DFT results

a-InGaZnO4 (cooling rate 270 K/ps), In atom (bonded to 5 O; 2.67 Å from the defect) at an O vacancy holding one H (charge +1; as H on metal; the missing O was bonded to 2 In and 1 Ga; nearest metals Ga at 1.5 Å, In at 2.2 Å, In at 2.7 Å, Ga at 3.5 Å and Ga at 3.6 Å)
functional: LAK on r²SCAN geometries
remark: such values missed their lab check, which had only other elements; a learned potential made the glass
indium-115 quadrupolar coupling C_Q: 170 MHz